Simulation summary

compound	space group	system	functional	remark	result
the gas-phase dissociative ionization e⁻ + V(OH)(OEt)3 → V(OEt)3⁺ + OH + 2 e⁻	-	-	r²SCAN-D4//ωB97X-D3(BJ)	not checked against measurements	thermodynamic threshold (T = 0 K) 10.23 eV
InGaZnO4 (amorphous, surface OH: 6.9 nm⁻²)	-	band of the O-H stretch of OH bonded to two Zn (one mode per cell) at the reacting site before the step O-H* + HfCl4 → O-HfCl3* + HCl, 1.2 nm² cell	GGA-PBEsol	not checked against measurements; one small patch, and a learned potential made the glass; rough, from few k-points	infrared band strength per cell, summed over the two in-plane axes 89 km/mol
AlN	P63mc	recoiling Al atom, wurtzite structure, bonded to 4 N, 192-atom cell at 0 K, kicked about 3° off [0001], 3° from pointing at a bonded neighbour, on a line that passes 0.1 Å from the N atom 1.9 Å ahead	r²SCAN molecular dynamics	-	peak displacement of the struck atom (97.2 eV recoil) 2.08 Å; peak displacement of the struck atom (106 eV recoil) 4.48 Å
loss of one H atom from adsorbed HCOOH to the Mo(110) surface, leaving HCOO* and H*, at a (CH3)3CN precoverage of 2.9 per nm²	-	1.75 nm² cell	harmonic transition-state theory on optB88-vdW//rev-vdW-DF2	the same calculation in rev-vdW-DF2 missed its lab check on clean surfaces' barriers; any barrier to entering the layer is left out	log10 of the reactive uptake coefficient at 300 °C, excluding site blocking by the layer 0.0
perovskite CaTiO3/CaZrO3 (111) superlattice	-	2 and 2 cation planes in turn, stress-free, space group Pc, pseudocubic axes a ≤ b ≤ c, single domain at 0 K and fixed strain	r²SCAN+rVV10 with PBEsol's Born charges and ε∞	this method missed its lab check; r2SCAN+rVV10 overestimates undoped CaTiO3's permittivity	relative permittivity perpendicular to the layers, evaluated between ±1 MV/cm 66.6; P_ind at 1 MV/cm along the stacking direction, stiffer sense 5.74 μC/cm²; energy density stored under 1 MV/cm along the superlattice normal, stiffer sense 2.84 J/cm³; polarization induced by 1 MV/cm normal to the layers, in the softer sense 5.87 μC/cm²; energy density stored by a 1 MV/cm field perpendicular to the layers, in the softer (more polarizable) sense 2.93 J/cm³
monoclinic Ga2O3	-	point defect S_{O}, on the O site with 3 Ga neighbours at a mean 1.91 Å, net spin 1 μB at charge +1 and 0 μB at charge 0	DD-r²SCAN	one charge is never the lowest (negative U); the host also self-traps holes; such barriers missed their lab check, and real ones can be far lower	classical activation energy for hole capture at charge 0, from the CC diagram 0.18 eV; Marcus barrier for hole capture in charge state 0 0.11 eV
amorphous form of In2O3	-	In atom (neighbours O at 2.02, 2.06, 2.06, 2.15 and 2.47 Å; nearest metal In at 3.31 Å; 3.27 Å from the defect) at interstitial H (charge +1; as a hydroxyl; nearest metals In at 2.6 Å, In at 2.7 Å, In at 3.1 Å, In at 3.3 Å and In at 3.4 Å)	LAK ΔSCF on r²SCAN geometries	not checked against measurements; a learned potential made the glass; includes a lasting rearrangement of the glass; without the cell's charged background, about 0.2 eV higher per unit of positive charge	indium 3d core-level binding energy minus its mean value in the film without defects -0.01 eV
amorphous Ir45Ta55 with one added Be atom	-	relaxed from the largest voids, mean over sites	r²SCAN	a learned potential made the glass	Be magnetic moment at the energy minimum 0 μB; shortest Be–X distance (X = any atom), relaxed geometry 2.27 Å